Simulation summary

With r²SCAN, we obtain for the ZnAgZr(11-20) surface in P6_3/mmc a surface energy γ of 1.61 J m⁻².